formula, space group, theory, result
Sr2Au, "Pnnm, #58", r²SCAN, CIELAB lightness L* 85; a* value 1; CIELAB b* -4; C*ab 4
CaFe2O4-type strontium scandate, -, HSE06, computed bandgap 5.15 eV
FrCOF3, "P21/c, #14", r²SCAN, E_hull 0.0 meV/atom; mass density 4.40 g/cc; energy of formation including the spin-orbit interaction -2.120 eV per atom
CuAu-ordered In0.5Ga0.5P, -, r²SCAN, splitting of the top two valence bands 0.00 eV
C2H6Br2S, "P21/c, #14", r2SCAN+rVV10, E_hull 17 meV/atom; cohesive energy 3.43 eV per atom; mass density 2.47 g/cc
Sr2Pd2Al, "Fdd2, #43", r²SCAN, average Bader charge of Sr 1.30 e; average Bader charge of Pd -1.69 e; average Bader charge of Al 0.78 e
Li3Ho2ErSe6, "C2/m, #12", r²SCAN, enthalpy of formation -1.96 eV per atom
TaVTe3, "C2/m, #12", r2SCAN+rVV10, d ln M/d ln V 2.04; bulk modulus 30.0 GPa
C16H28Co2N2O22P4, "P-1, #2", r2SCAN+rVV10, Co quadrupolar coupling constant CQ (absolute value) 98.6 MHz; highest zero-field quadrupole resonance frequency of the Co nuclei 20.0 MHz
ordered BaPd2In0.5Ga1.5, "P-4m2, #115", r²SCAN, average Bader volume of Ba 25.3 Å3; average Bader volume of Pd 23.6 Å3; average Bader volume of In 21.5 Å3; average Bader volume of Ga 18.1 Å3
Bi2NiSnO6, "P21/c, #14", r2SCAN+U, magnitude of ms(Ni) with SOC 1.71 Bohr magnetons
Pd3Pt, "Pmm2, #25", r²SCAN, enthalpy of formation 0.02 eV per atom